| formula | space group | case | method | remark | result |
|---|---|---|---|---|---|
| cubic RuSi | Pm-3m | Cd solute, chemical potentials bounded by the elemental phases or spontaneous vacancy formation, competing compounds not considered | optB86b-vdW on r2SCAN geometries | the same calculation in r2SCAN missed its lab check; may not be converged with the cell's size; this route is in doubt | equilibrium activation energy for diffusion by the Ru vacancy mechanism, relative to its most stable site (Ru-rich limit) 7.07 eV; activation energy for Si-vacancy-mediated diffusion at equilibrium under Ru-rich conditions, referenced to the most stable site 2.10 eV; activation energy for Ru-vacancy-mediated diffusion at equilibrium under Si-rich conditions, referenced to the most stable site 5.27 eV; equilibrium activation energy for diffusion by the Si vacancy mechanism, relative to its most stable site (Si-rich limit) 2.70 eV |
| RuTi | Pm-3m | dissolved Ga, rich limits set by the pure elements or spontaneous vacancies, ignoring other compounds | PBEsol on r2SCAN geometries | the same calculation in r2SCAN missed its lab check; this route is in doubt | equilibrium activation energy for diffusion by the Ru vacancy mechanism, relative to its most stable site (Ru-rich limit) 9.03 eV; activation energy for Ti-vacancy-mediated diffusion at equilibrium under Ru-rich conditions, referenced to the most stable site 5.05 eV; activation energy for Ru-vacancy-mediated diffusion at equilibrium under Ti-rich conditions, referenced to the most stable site 5.27 eV; equilibrium activation energy for diffusion by the Ti vacancy mechanism, relative to its most stable site (Ti-rich limit) 7.33 eV |